uncovered (111) face of rhodium, surface Rh atom (bonded to 9 Rh, and to C and Al of the adsorbate; 0.2 Å above the adsorbate-free surface's top heavy atom) beside intact adsorbed AlMe2(OiPr), coverage = 1.01/nm2 by PBEsol ΔSCF on r2SCAN+rVV10 geometries (remark: its lab check passed, but had no case like this; partly dissociated, with a bond stretched by over 18%; at best metastable, as a reacted form is lower) -> core-level Rh 3d5/2 binding energy (from the Fermi level, calibrated to one measured line) 307.11 eV, core-level Rh 3d5/2 binding-energy shift (relative to the substrate's own line) -0.11 eV